First-principles data

1. D022 TiAl3 [I4/mmm], Zr substituting for Al (site 1 of 2), 1 in 27: HISS density of states within about 0.4 eV of the Fermi energy 0.347 states/eV per atom
2. MgCaSr₁₄ [P4/mmm], neutral Sr vacancy (site 2 of 5), 32-site supercell: HSE06 hybrid DFT density of states within about 0.4 eV of the Fermi energy 1.051 states/eV per atom